Calculated properties

1. monoclinic Zn3Se2S (Cc), chromium atom occupying a zinc lattice site (Cr_Zn), 4a (0.02, 0.42, 0.01): r²SCAN with HSE06 band edges photoluminescence linewidth at 300 K for recombination of a conduction-band electron with the defect in charge state +1 0.31 eV
2. M'-type lutetium orthotantalate, titanium atom occupying a tantalum lattice site (Ti_Ta): r²SCAN with HSE06 band edges photoluminescence linewidth at 300 K for recombination of a conduction-band electron with the defect in charge state 0 0.67 eV
3. monoclinic calcium metaphosphate (Cc), sodium atom occupying a calcium lattice site (Na_Ca), 4a (0, 0.05, 0): r²SCAN with HSE06 band edges (remark: further charges may be stable) photoluminescence linewidth at 300 K for recombination of a conduction-band electron with the defect in charge state 0 0.94 eV
4. BaLaAgSe2S (Cmcm), Zr on La's site: r²SCAN+rVV10 with HSE06 band edges (remark: further charges may be stable) emission FWHM at 300 K for hole capture in charge state 0 0.33 eV
5. K2AgSbS4 (Pnn2), Si on Sb's site: r²SCAN+rVV10 with HSE06 band edges (remark: further charges may be stable) photoluminescence linewidth at 300 K for recombination of a conduction-band electron with the defect in charge state 0 0.40 eV
6. monoclinic Y2Ba2O5 (C2/m), vacancy on the barium sublattice (V_Ba): r²SCAN with HSE06 band edges (remark: further charges may be stable) photoluminescence linewidth at 300 K for recombination of a conduction-band electron with the defect in charge state -1 0.58 eV
7. Ca4SiN4 (P21/c), Ca vacancy, site 4e at 0.35 0.65 0.23: r²SCAN with HSE06 band edges photoluminescence linewidth at 300 K for recombination of a conduction-band electron with the defect in charge state -1 0.54 eV
8. tetragonal Zn2GeSiN4 (I-4), vacancy on the zinc sublattice (V_Zn), Wyck. 2c, x/a = 0, y/b = 0.5, z/c = 0.25: r²SCAN with HSE06 band edges photoluminescence linewidth at 300 K for recombination of a conduction-band electron with the defect in charge state -1 0.55 eV